LAK on r²SCAN geometries predicts that an In atom (bonded to 5 O; 3.94 Å from the defect) at an O vacancy holding one H (charge +1; as H on metal; the missing O was bonded to 2 In, 1 Ga and 1 Zn; nearest metals Ga at 2.0 Å, In at 2.3 Å, Zn at 2.3 Å, In at 2.4 Å and Zn at 3.3 Å) in amorphous InGaZnO4 (remark: such values missed their lab check, which had only other elements; a learned potential made the glass) has a ¹¹⁵In nuclear quadrupole coupling constant (C_Q) of -218 MHz.